crystal; symmetry; system; method; remark; result
sapphire (aluminium oxide); -; Zr substituting for Al paired with Zr substituting for Al, charge 0, atom: O with 2 Al at 1.83 Å and 2 Zr at 2.17 Å, 2.2 Å from the defect; HSE06 ΔSCF on r2SCAN geometries; "such values missed their lab check; the ground state's spin is unsure"; E_B(O 1s) − E_B(O 1s, perfect crystal) -0.38 eV
HfO2/SiO2 on Si0.75Ge0.25(001) pseudomorphically strained to Si; -; "O atom (bonded to 2 Si at 1.66 Å with an angle of 157°; 1.4 Å from the defect's centre; 0.3 Å into the Si0.75Ge0.25 from the Si0.75Ge0.25/SiO2 interface at the channel's upper face) at a Si vacancy (charge -2; 1.7 Å into the Si0.75Ge0.25 from the Si0.75Ge0.25/SiO2 interface at the channel's upper face) in a stack"; r2SCAN ΔSCF on HSE06 geometries; "atoms' shifts narrowly missed their lab check; one small model of the interface; the alloy is an ordered stand-in; atoms move off their sites; includes this model's interface dipole"; O 1s core-level shift relative to the mean binding energy inside the defect-free amorphous SiO2 on the channel's upper face -1.85 eV
non-crystalline In–Ga–Zn oxide with [In]:[Ga]:[Zn] = 10:1:1; -; "O atom (neighbours In at 2.01 Å (which has 5 O), In at 2.08 Å (6 O); 3.85 Å from the defect) at an O vacancy (charge +2; the missing O was bonded to 2 In and 1 Ga; nearest metals Ga at 1.3 Å, In at 2.4 Å, In at 2.5 Å, Zn at 2.9 Å and In at 3.3 Å)"; r2SCAN ΔSCF; "not checked against measurements; a learned potential made the glass; includes a lasting rearrangement of the glass; without the cell's charged background, about 0.2 eV higher per unit of positive charge"; O 1s core-level binding energy shift relative to the O average in the defect-free film -1.05 eV
all-amorphous Al2O3-on-SiO2 stack; -; "O atom (bonded to 1 Si at 1.61 Å and 1 Al at 1.75 Å with an angle of 118°; 2.4 Å from the defect's centre; 0.4 Å into the amorphous SiO2 from the interface) at an O vacancy with added H (charge -1; 1.4 Å into the amorphous Al2O3 from the interface) in a stack"; r2SCAN ΔSCF on HSE06 geometries; "atoms' shifts narrowly missed their lab check; one small model of the interface; includes a wider rearrangement of the stack; includes this model's interface dipole"; E_B − ⟨E_B⟩ for O 1s (average taken inside the amorphous Al2O3 without the defect) -0.20 eV
amorphous In2O3 (a-In2O3); -; "O atom (neighbours In at 2.16 Å (which has 6 O), In at 2.19 Å (6 O), In at 2.19 Å (4 O), In at 2.35 Å (6 O); 2.59 Å from the defect) at interstitial H (charge -1; as H on metal; nearest metals In at 1.9 Å, In at 2.7 Å, In at 2.9 Å, In at 3.1 Å and In at 3.2 Å)"; r2SCAN ΔSCF; "not checked against measurements; a learned potential made the glass; usually not the lowest form at this charge; without the cell's charged background, about 0.2 eV higher per unit of positive charge"; O 1s core-level binding energy shift relative to the O average in the defect-free film -0.06 eV
hydroxylated wurtzite ZnO(0001), with 5.6 bridging OH per nm²; -; "O atom (in HOZn; bonded to H and Zn, and to Zn of the surface) of the adsorbed product of the step O-ZnEt* + OH → O-Zn(OH)* + Et (earlier: ZnEt2 binds at O-H and loses Et as C2H6), coverage 0.92 per nm²"; r2SCAN ΔSCF on r2SCAN+rVV10 geometries; "not checked against measurements; the slab has an unscreened polarization field; the product may have lower forms"; "XPS chemical shift of O 1s vs. O bonded to 2 H in H2O(g) -5.10 eV; initial-state part of BE(O 1s) − BE(1s of O bonded to 2 H in H2O gas) -1.73 eV; final-state contribution to the O 1s core-level shift relative to O bonded to 2 H in gas-phase H2O -3.37 eV"
amorphous Ga-Zn oxide (Ga:Zn = 2:1); -; "O atom (neighbours Ga at 1.81 Å (which has 4 O), Ga at 1.81 Å (4 O); 2.63 Å from the defect) at an O vacancy with one H 3.4 Å away (charge +1; as H on metal; the missing O was bonded to 2 Ga and 1 Zn; the metals nearest to the vacant site are Ga at 1.7 Å, Ga at 2.0 Å, Zn at 2.1 Å, Ga at 3.3 Å and Zn at 3.4 Å)"; r2SCAN ΔSCF; "not checked against measurements; a learned potential made the glass; without the cell's charged background, about 0.2 eV higher per unit of positive charge"; O 1s core-level binding energy shift relative to the O average in the defect-free film -0.73 eV
Mo(110)/m-HfO2(010)/Mo(110) stack with 5.6 extra O atoms per nm²; -; "added O atom (bonded to 1 Hf at 1.98 Å and 2 Mo at 2.00 to 2.06 Å; 1.5 Å outside the electrode's outer plane) at interstitial O (1.5 Å outside the electrode's outer plane) in a stack"; LAK ΔSCF on r2SCAN geometries; "atoms' shifts narrowly missed their lab check; one small model of the interface; the shift's zero is unsure by a few tenths of an eV"; O 1s CLS vs. the average BE 3–5.5 Å from the metal in defect-free m-HfO2(010) -1.00 eV
Al2O3 on (0001) 4H-SiC; -; "O atom (bonded to 3 Al at 1.90 to 1.93 Å; 2.5 Å from the defect's centre; 2.1 Å into the amorphous Al2O3 from the interface at the C face (000-1) of 4H-SiC) at an O vacancy (charge 0; 2.1 Å into the amorphous Al2O3 from the interface at the C face (000-1) of 4H-SiC) in a stack"; PBEsol ΔSCF on HSE06 geometries; "atoms' shifts narrowly missed their lab check; one small model of the interface"; "E_B − ⟨E_B⟩ for O 1s (average taken inside the amorphous Al2O3 without the defect) -0.68 eV; O 1s initial-state shift with respect to the average binding energy in the interior of the amorphous Al2O3 without the defect 0.07 eV; O 1s final-state shift, referenced to the mean peak position in the interior of the pristine amorphous Al2O3 -0.75 eV"
monoclinic hafnium dioxide; P2_1/c, monoclinic; interstitial Li paired with Si substituting for Hf, charge -1, atom: O with 1 Si at 1.71 Å and 2 Hf at 2.06 to 2.12 Å, 1.7 Å from the defect; PBEsol ΔSCF on r2SCAN geometries; such values missed their lab check; "ΔE_B(O 1s) relative to the same site in the perfect lattice 0.36 eV; O 1s core-level shift with respect to the site-averaged pristine bulk value 0.12 eV"
all-amorphous Al2O3-on-InGaZn4O7 stack; -; "O atom (bonded to 2 Al at 1.73 Å and 1 Zn at 1.94 Å; bonded to the added Zn; 3.7 Å into the amorphous Al2O3 from the interface) at Zn on Al's site (charge -1; 5.2 Å into the amorphous Al2O3 from the interface) in a stack"; PBEsol ΔSCF on HSE06 geometries; "atoms' shifts narrowly missed their lab check; one small model of the interface"; "E_B − ⟨E_B⟩ for O 1s (average taken inside the amorphous Al2O3 without the defect) -0.62 eV; O 1s initial-state shift with respect to the average binding energy in the interior of the amorphous Al2O3 without the defect -0.60 eV; O 1s final-state shift, referenced to the mean peak position in the interior of the pristine amorphous Al2O3 -0.02 eV"
amorphous HfO2/monolayer WSe2 stack; -; "O atom (bonded to 2 Hf at 1.94 to 1.97 Å with an angle of 110°; 3.3 Å from the defect's centre; 1.3 Å into the amorphous HfO2 from the interface) at an O vacancy (charge 0; 4.2 Å into the amorphous HfO2 from the interface) in a stack"; r2SCAN ΔSCF on HSE06+D3(BJ) geometries; "atoms' shifts narrowly missed their lab check; one small model of the interface"; O 1s chemical shift relative to the same atom in the absence of the defect -0.13 eV
non-crystalline In–Ga–Zn oxide with [In]:[Ga]:[Zn] = 3:2:1; -; "O atom (neighbours Ga at 1.82 Å (which has 4 O), In at 2.13 Å (6 O), In at 2.19 Å (6 O); 3.36 Å from the defect) at an O vacancy (charge +2; the missing O was bonded to 1 In and 2 Ga; nearest metals In at 2.3 Å, Ga at 2.3 Å, Ga at 2.4 Å, In at 2.9 Å and In at 3.4 Å)"; r2SCAN ΔSCF; "not checked against measurements; a learned potential made the glass; includes a lasting rearrangement of the glass; without the cell's charged background, about 0.2 eV higher per unit of positive charge"; O 1s core-level binding energy shift relative to the O average in the defect-free film -0.12 eV
ZrSiO4; I41/amd; vacancy of O next to interstitial H, charge +1, atom: O with 1 Si at 1.63 Å and 2 Zr at 2.04 to 2.29 Å, 4.2 Å from the defect; PBEsol ΔSCF on r2SCAN geometries; "such values missed their lab check; the H fills the vacancy"; E_B(O 1s) − E_B(O 1s, perfect crystal) 0.57 eV
amorphous SiO2 bearing 2.1 trimethylsiloxy (OSiMe3) groups and 2.1 OH per nm²; -; "O atom (in C5H8O2; bonded to C, and to Si of the surface; accepting an H bond from O) of reacted acetylacetone (enol) (turned into C6H11O2 (with CH3 from the slab, on Si)), θ = 0.69 nm⁻²"; PBEsol ΔSCF on r2SCAN+rVV10 geometries; "not checked against measurements; one small patch, and a learned potential made the glass; the surface is metastable, as it has a lower form; other products may be lower"; shift in oxygen 1s binding energy from that of oxygen bonded to carbon in acetylacetone vapor -0.62 eV
non-crystalline In–Ga–Zn oxide with [In]:[Ga]:[Zn] = 1:1:2; -; "O atom (neighbours Zn at 1.92 Å (which has 4 O), In at 2.16 Å (5 O), Zn at 2.29 Å (5 O), In at 2.30 Å (6 O); 3.09 Å from the defect) at an O vacancy holding one H (charge +1; as H on metal; the missing O was bonded to 1 In, 1 Ga and 2 Zn; nearest metals Ga at 1.8 Å, Zn at 2.2 Å, In at 2.5 Å, Zn at 2.9 Å and Ga at 3.2 Å)"; r2SCAN ΔSCF; "not checked against measurements; a learned potential made the glass; without the cell's charged background, about 0.2 eV higher per unit of positive charge"; O 1s core-level binding energy shift relative to the O average in the defect-free film -0.50 eV
pristine Pd(111); -; O atom (bonded to 3 Pd of the surface) of adsorbed atomic O, θ = 0.95 nm⁻²; PBEsol ΔSCF on r2SCAN+rVV10 geometries; not checked against measurements; shift in O 1s core ionisation energy (binding energy plus adsorbate-free surface work function) relative to oxygen attached to 2 H in H2O gas -4.68 eV
amorphous HfO2 on amorphous InGa3Zn2O8; -; "O atom (bonded to 3 Ga at 1.86 to 1.87 Å; 2.9 Å from the defect's centre; 3.3 Å into the amorphous InGa3Zn2O8 from the interface) at an O vacancy with added F (charge +1; 1.1 Å into the amorphous InGa3Zn2O8 from the interface) in a stack"; HSE06 ΔSCF; "atoms' shifts narrowly missed their lab check; one small model of the interface; includes a wider rearrangement of the stack"; O 1s chemical shift relative to the same atom in the absence of the defect 0.84 eV
non-crystalline In–Ga–Zn oxide with [In]:[Ga]:[Zn] = 2:3:1; -; "O atom (neighbours Ga at 1.90 Å (which has 5 O), Ga at 1.98 Å (4 O), In at 2.11 Å (5 O), Zn at 2.20 Å (5 O); 2.47 Å from the defect) at an O vacancy (charge 0; the missing O was bonded to 2 In and 2 Ga; nearest metals Ga at 1.6 Å, In at 1.8 Å, In at 2.5 Å, Ga at 2.8 Å and Zn at 2.9 Å)"; HSE06 ΔSCF on r2SCAN geometries; "not checked against measurements; a learned potential made the glass"; O 1s core-level binding energy shift relative to the O average in the defect-free film 0.43 eV
Si(001)–HfSiO4 interface; -; "O atom (bonded to 1 Si at 1.62 Å and 1 Hf at 1.94 Å with an angle of 178°; 2.1 Å from the defect's centre; 0.5 Å into the amorphous HfSiO4 from the interface) at an O vacancy (charge 0; 0.4 Å into the amorphous HfSiO4 from the interface) in a stack"; r2SCAN ΔSCF on HSE06 geometries; "atoms' shifts narrowly missed their lab check; one small model of the interface"; O 1s chemical shift relative to the same atom in the absence of the defect -0.47 eV
pristine (001) facet of C54-type TiSi2; -; O atom (bonded to S, and to Ti of the surface) of intact adsorbed SO2, θ = 0.64 nm⁻²; r2SCAN ΔSCF on r2SCAN+rVV10 geometries; "not checked against measurements; the thin slab distorts; the surface is metastable, as it has a lower form; at best metastable, as a reacted form is lower"; "ΔBE(O 1s) vs. O bonded to S in SO2(g) (adsorbate-free surface work function Φ added) -4.53 eV; O 1s BE shift, initial-state part (adsorbate-free surface WF added, reference: O bonded to S in gas-phase SO2) -1.05 eV; O 1s BE shift due to final-state effects, referenced to O bound to S in SO2 vapor (WF of the adsorbate-free surface added to the BE) -3.48 eV"
amorphous InGaZnO4 (a-InGaZnO4); -; "O atom (neighbours Ga at 1.81 Å (which has 4 O), Zn at 1.97 Å (5 O), In at 2.12 Å (4 O); 3.86 Å from the defect) at interstitial H (charge -1; as H on metal; nearest metals In at 1.8 Å, In at 2.2 Å, Zn at 2.4 Å, Ga at 3.1 Å and Ga at 3.3 Å)"; LAK ΔSCF on r2SCAN geometries; "not checked against measurements; a learned potential made the glass; usually not the lowest form at this charge; includes a lasting rearrangement of the glass; without the cell's charged background, about 0.2 eV higher per unit of positive charge"; O 1s core-level binding energy shift relative to the O average in the defect-free film -0.12 eV
Si(001)–SiO2 interface; -; "O atom (bonded to 2 Si at 1.62 Å with an angle of 128°; 3.6 Å from the defect's centre; 2.8 Å into the amorphous SiO2 from the interface) at a Si dangling bond (backed by three Si, a model of the Pb1 centre) with Al in place of the Si (charge 0; 0.8 Å into the Si from the interface) in a stack"; HSE06 ΔSCF; "atoms' shifts narrowly missed their lab check; one small model of the interface"; O 1s chemical shift relative to the same atom in the absence of the defect 0.09 eV
bilayer model 2 of a-SiO2 on top of a-InGaZnO4; -; "O atom (bonded to 1 Si at 1.60 Å and 1 In at 2.08 Å with an angle of 135°; 2.4 Å from the defect's centre; 0.7 Å into the amorphous SiO2 from the interface) at interstitial H (charge +1; 0.6 Å into the amorphous InGaZnO4 from the interface) in a stack"; PBEsol ΔSCF on HSE06 geometries; "atoms' shifts narrowly missed their lab check; one small model of the interface; atoms move off their sites"; "O 1s chemical shift relative to the same atom in the absence of the defect 0.90 eV; initial-state O 1s binding energy shift relative to the same atom in the defect-free structure 1.05 eV; core-hole screening contribution to the O 1s shift with respect to the same atom in the absence of the defect -0.15 eV"